formula & case & method & remark & harmonic frequency [cm⁻¹] & harmonic frequency with H replaced by D [cm⁻¹] \\
\hline
amorphous SiO$_2$ with a surface OH density of 4.1 nm⁻² & band of the torsion of OH bonded to Si (one mode per cell) at the reacting site before the step O-H* + O-SiMe2(NMe2)* → (O)2SiMe2* + HNMe2 (earlier: SiMe2(NMe2)2 binds at O-H and loses NMe2 as HNMe2), 1.5 nm² cell & r²SCAN+rVV10 & such values missed their lab check in r2SCAN+rVV10; one small patch, and a learned potential made the glass & 891 & 641 \\